Crystal & Space group & System & Functional & Remark & Result \\
\hline
ThSnBr6 & P42/m & - & r²SCAN+rVV10 & - & magnetic moment 0.00 Bohr magnetons per atom \\
CuAlO2 doped to 10^20.5 cm⁻³ with magnesium and prepared at a growth temperature of 350 °C, a copper share of 1 and an anion share of 0.5 & - & - & VASP (PBEsol with hybrid band edges) & - & log10 of the number of compensating elementary charges per cm³ 12.61 \\
BaIr2 & Fd-3m & - & GGA-PBE & - & cell volume per atom 20.6 Å³/atom \\
LaRuIn & #189 & - & r2SCAN meta-GGA & - & heat of formation -0.39 eV/atom \\
SnS co-doped with 10^18.8 cm⁻³ Na and 10^18.8 cm⁻³ Cl and grown at 375 °C with an anion share of 1 & - & - & VASP (PBEsol with hybrid band edges) & in holes, at the solubility limit & common logarithm of the doping limit per cubic centimetre 18.61 \\
SiTe & #160 & - & r²SCAN+D4 & - & magnetic moment 0.00 Bohr magnetons per atom \\
rock-salt InN & #225 & (3 1 1) surface & r²SCAN+rVV10 & - & surface energy σ 1.76 J m⁻² \\
Th3Cu4Sn4 & #71 & - & r2SCAN meta-GGA & - & calculated E_gap 0.00 eV \\
Nb3Rh2Hg2 & #139 & (0 0 1) surface & r²SCAN+rVV10 & - & surface energy σ 1.08 J m⁻² \\
ScHfOs2 & #225 & (3 1 1) surface & r2SCAN meta-GGA & - & surface energy σ 2.61 J m⁻² \\
Tl primary knock-on atom in GaAs & - & - & GGA-PBEsol & - & vacancy–interstitial pair formation energy 4.82 eV; relaxation volume of the pair -3.47 Å^3 \\
YCu2InP2 & P-3m1 & - & r2SCAN meta-GGA & - & magnetic moment 0.00 Bohr magnetons per atom \\